{"formula": "Sc4Sb2PS", "sg": "#123", "xc": "mBEEF", "D(E) averaged from about 0.2 eV below to about 0.2 eV above EF [states/eV per atom]": 0.276}